Computed values

Calculations on an isolated system of one neutral indium atom and one neutral hafnium atom (lowest electronic state found, relative to the separate atoms) with scalar-relativistic PBE0 (remark: not checked against measurements) yield an interaction energy ΔE_int at 0.4 Å of 7870.2 eV, an interaction energy ΔE_int at 0.45 Å of 5421.0 eV, an interaction energy ΔE_int at 0.5 Å of 3829.5 eV, an interaction energy ΔE_int at 0.6 Å of 2065.9 eV, an interaction energy ΔE_int at 0.7 Å of 1181.0 eV and an interaction energy ΔE_int at 0.8 Å of 692.0 eV. Calculations on an isolated pair of neutral Be and Br atoms (lowest electronic state found, relative to the separate atoms) with scalar-relativistic r2SCAN (remark: not checked against measurements) yield an interaction energy ΔE_int at 0.35 Å of 855.5 eV, an interaction energy ΔE_int at 0.4 Å of 622.7 eV, an interaction energy ΔE_int at 0.45 Å of 455.2 eV, an interaction energy ΔE_int at 0.5 Å of 336.3 eV, an interaction energy ΔE_int at 0.6 Å of 193.0 eV and an interaction energy ΔE_int at 0.7 Å of 118.6 eV.